{"compound": "amorphous HfO2 with 6.7 OH per nm²", "system": "surface O atom (bonded to 2 Hf, and to Mo of the adsorbate; 1.7 Å below the adsorbate-free surface's top heavy atom) beside intact adsorbed MoOCl4, coverage 0.84 per nm²", "method": "HSE06 ΔSCF on r2SCAN+rVV10 geometries", "remark": "its lab check passed, but had no case like this; one small patch, and a learned potential made the glass; at best metastable, as a reacted form is lower; a bond of the surface opens", "core-level O 1s binding energy (from the vacuum level of the adsorbate-free surface, calibrated to one measured line) [eV]": 535.79, "core-level O 1s binding-energy shift (relative to the substrate's own line) [eV]": 1.44}
{"compound": "silanol-terminated SiO2 (α-cristobalite, (101) face) with 4.9 single ≡Si–OH sites per nm²", "system": "O atom (in C4H10AlO4; bonded to C and Al; accepting an H bond from O) of the adsorbed product of the step O-AlMe(OiPr)* + O3 → O-Al(OiPr)(OOOMe)* (earlier: AlMe2(OiPr) monomer binds at O-H and loses Me as CH4), θ = 0.61 nm⁻²", "method": "r2SCAN ΔSCF on r2SCAN+rVV10 geometries", "remark": "its lab check passed, but had no case like this; the product may have lower forms", "core-level O 1s binding energy (from the vacuum level of the adsorbate-free surface, calibrated to one measured line) [eV]": 537.09, "core-level O 1s binding-energy shift (relative to the substrate's own line) [eV]": -0.88, "initial-state part of the O 1s shift (relative to the substrate's own line) [eV]": -0.69, "final-state (screening) part of the O 1s shift (relative to the substrate's own line) [eV]": -0.19}
{"compound": "non-crystalline Al2O3 carrying 7.2 OH per nm² of surface", "system": "surface O atom (bonded to H, and to C of the adsorbate; 0.2 Å below the adsorbate-free surface's top heavy atom) beside reacted CF2 (turned into CH2F2O (with H2O from the slab, with no bond to the surface)), θ = 0.90 nm⁻²", "method": "PBEsol ΔSCF on r2SCAN+rVV10 geometries", "remark": "its lab check passed, but had no case like this; one small patch, and a learned potential made the glass; the surface is metastable, as it has a lower form; other products may be lower", "core-level O 1s binding energy (from the vacuum level of the adsorbate-free surface, calibrated to one measured line) [eV]": 540.45, "core-level O 1s binding-energy shift (relative to the substrate's own line) [eV]": 4.41}